Calculated properties

Crystal; Functional; Remark; Formation enthalpy [eV per atom]
spinel CuRh2S4; SCAN; doubtful: it includes the strain energy of another functional's geometry; -0.59